Computed values

Al2As7Ga4In in No. 160, same cell size and shape as InGa4Al2P7 by DFT (r2SCAN) => mean nearest-neighbour distance 2.376 Å, ⟨dNN⟩ (As site, 4-fold coordination) 2.394 Å
Hg4SSe2Te in P-4m2, on the lattice of Cd4SSe2Te by DFT (PBEsol) => mean nearest-neighbour distance 2.628 Å, ⟨dNN⟩ (Hg site, 4-fold coordination) 2.654 Å
GaAlN2 in R3m, +1% uniaxial strain along [11-20], other dimensions held by DFT (r2SCAN) => mean nearest-neighbour distance 1.905 Å, shortest N nearest-neighbour distance 1.886 Å, longest N bond length in the first coordination shell 1.965 Å
Ge3SiW2 in No. 5, same cell size and shape as Ti2SiGe3 by DFT (r2SCAN) => mean nearest-neighbour distance 2.592 Å, ⟨dNN⟩ (W site, 10-fold coordination) 2.758 Å
Cu2PdTi in No. 59, same cell size and shape as TiPdAu2 by DFT (r2SCAN) => mean nearest-neighbour distance 2.713 Å, ⟨dNN⟩ (Cu site, 12-fold coordination) 2.843 Å
h-BN in No. 194, sheared by +3.6% between the [11-20] and [0001] axes by r²SCAN+rVV10 => mean nearest-neighbour distance 1.444 Å, shortest B nearest-neighbour distance 1.444 Å, longest B bond length in the first coordination shell 1.444 Å
YNi in Pm-3m, on the lattice of YPt by DFT (r2SCAN) => mean nearest-neighbour distance 3.016 Å, ⟨dNN⟩ (Ni site, 8-fold coordination) 3.016 Å
FeB-type BMn, (100) plane strained biaxially by +2%, remaining dimensions unchanged by DFT (r2SCAN) => mean nearest-neighbour distance 2.005 Å, shortest Mn nearest-neighbour distance 2.186 Å, longest Mn bond length in the first coordination shell 2.269 Å